At the r²SCAN+rVV10 level, a shorted capacitor of wurtzite Al0.67Sc0.33N (0001) between Pt(111) electrodes (8 cation planes thick, ordered alloy with zigzag chains of the rarer cation, fcc Pt strained to fit the film, abrupt single-domain model, polarized from bottom to top, with one added H atom in the layer of cation plane 2 from the bottom, one per 55 Å², neutral cell) (remark: not checked against measurements) shows an uncorrected formation energy of the extra H referenced to H2 at 0 K of 0.24 eV, a number of electrons donated by the defect to the bottom electrode's own atoms (Bader analysis) of 0.26, a defect-to-top-electrode electron transfer (Bader, electrode atoms only) of 0.07 and a Bader charge of the added H of 0.34 e.